Simulation summary

At the r²SCAN level, tetragonal TiNbSb in I4/mmm, #139 shows a shear modulus of 39.5 GPa, a Young's modulus of 106 GPa, a Poisson ratio of 0.34, a density of 7.40 g/cm³, a hydrostatic bulk modulus of 107 GPa and a universal anisotropy index of 4.9. At the r²SCAN with spin–orbit coupling level, tetragonal V₅Cr₄Mn in P4/mmm, #123 shows a magnetic anisotropy constant of -0.046 MJ/m³, a magnetic anisotropy energy of -0.0036 meV per magnetic atom and a spin magnetisation of 0.26 T. According to r²SCAN, tetragonal SrAg₆Sb₂ in P4/mmm, #123 has a field gradient Vzz (Sr) of 1.37 ×10²¹ V/m², a field gradient's asymmetry (Sr) of 0.00, a quadrupole coupling size (Sr) of 10.1 MHz, a highest NQR line (Sr) of 1.69 MHz, a field gradient Vzz (Sb) of 26.8 ×10²¹ V/m² and a field gradient's asymmetry (Sb) of 0.00. According to r²SCAN, monoclinic AlTaO₄ in P2₁/c, #14 has a mean Bader basin volume (Al) of 3.3 Å³, a mean Bader basin volume (Ta) of 8.8 Å³ and a mean Bader basin volume (O) of 12.5 Å³.